Calculated properties

We ran r2SCAN on NbAuAl in Cmcm and found that its net moment is 0.00 μB/atom.

When tetragonal LaZnSbO in P4/nmm, #129 is calculated with HSE06, the net moment is 0.00 μB/atom.

We ran r²SCAN+rVV10 on tetragonal InAlSe2 in I4/mcm, #140 and found that its net moment is 0.00 μB/atom.

When orthorhombic CaFeAs in Pnma, #62 is calculated with r2SCAN (remark: the magnetic order is undecided), the net moment is 1.00 μB/atom.